Crystal, Symmetry, Method, Remark, Result
orthorhombic VTi2HfO8, Pmmm, PBE+U, -, largest atomic spin magnetic moment 1.062 Bohr magnetons
trigonal InGaCu2O4, P-3m1, PBEsol, without LO-TO splitting, highest Γ-point phonon frequency 724 1/cm
tetragonal In8CoTm2, P4/mmm, PBE, -, formation energy from the elements -0.27 eV/atom
rhombohedral GaAlIn2S6, R3, RPBE, -, CBM effective mass 0.10 m_e